r²SCAN+rVV10 gives Rb3Pu2HfTe6 [C2/m] a mean Bader basin volume (Rb) of 29.8 Å³, a mean Bader basin volume (Pu) of 24.3 Å³, a mean Bader basin volume (Hf) of 15.8 Å³ and a mean Bader basin volume (Te) of 48.0 Å³.
r2SCAN gives ScHfFeCo [P4mm] a states at the Fermi level of 0.24 per eV per atom.
r²SCAN + spin-orbit coupling gives Sr4SiAs4 [P-43n] a valence spin splitting of 0.00 meV and a conduction spin splitting of 0.00 meV.
r2SCAN predicts that Mg3RhCu [Cmcm] has a mean Bader charge (Mg) of 1.47 e, a mean Bader charge (Rh) of -2.88 e and a mean Bader charge (Cu) of -1.52 e.
r2SCAN predicts that Ca2(O2)F5 [Cmmm] has an electron mass (along a) of 1.9 m_e.
r2SCAN predicts that Mg5Pd6Sb [Cmmm] has a plasma frequency of 5.44 eV, a rms Fermi velocity of 7.14 ×10⁵ m/s, a resistivity times mean free path of 12.5 ×10⁻¹⁶ Ω m², a lowest plasma frequency of 5.24 eV, a highest plasma frequency of 5.58 eV and a resistivity times mean free path along best axis of 12.1 ×10⁻¹⁶ Ω m².
r2SCAN gives Sc2TaCo9 [R-3m] a volume of 12.9 Å³/atom.
r²SCAN+rVV10 predicts that Cs2NpSnTe4 [P2/m] has a hole mass (at 5° from a) of 0.48 m_e, a hole mass (along b) of 1.4 m_e and a hole mass (at 5° from the normal to the ab plane) of 3.6 m_e.
Experimentally, Li4MnSn2Se7 (Cc) has a density of 4.132 g/cm³ (monoclinic, 100 K, X-ray density). r²SCAN+rVV10 gives Li4MnSn2Se7 [Cc] a shear modulus of 13.1 GPa, a Young's modulus of 34.7 GPa, a Poisson ratio of 0.33, a density of 4.12 g/cm³, a hydrostatic bulk modulus of 33.0 GPa and a universal anisotropy index of 0.20.
r2SCAN gives BaCuZnGa [R3m] an interband ε2 (3 eV) of 7.7 and an interband ε2 (5 eV) of 5.0.
r²SCAN+U gives AlW2MoO8 [P2/c] a sizes of spin moments (with spin-orbit coupling, W) of 0.37 μB and a sizes of spin moments (with spin-orbit coupling, Mo) of 1.66 μB.
r²SCAN+rVV10 gives Bi2SbAs3 [Pmmn] a states at the Fermi level per eV per atom of its element (Bi 6s) of 0.012, a states at the Fermi level per eV per atom of its element (Bi 6p) of 0.15, a states at the Fermi level per eV per atom of its element (Sb 5s) of 0.028, a states at the Fermi level per eV per atom of its element (Sb 5p) of 0.12, a states at the Fermi level per eV per atom of its element (As 4s) of 0.016 and a states at the Fermi level per eV per atom of its element (As 4p) of 0.084.